At the HSE06 at r2SCAN's lattice level, the (Si_Hf + V_O) complex in o-HfO2 (Pca21, #29) (defect charge +1, O site with CN = 4, C1 point symmetry) shows an average Si–O bond length over 3 bonds to the defect Si of 1.759 Å.